[LDA] MgCNi3 (#221): mean atomic volume = 10 Å3/atom
[MACE-MPA-0 (machine-learned potential)] Mn6AuAlC2 (#123): enthalpy of formation = -0.1 eV atom⁻¹
[PBEsol] TaNbV2O10 (#75): mean atomic volume = 13 Å3/atom
[PBE] MnGeO4 (Cmmm), +4.5% shear strain between [001] and [010]: highest spin moment of any atom = 2.610 μ_B, strain energy per atom = 9.441 meV/atom, τ = 6.957 GPa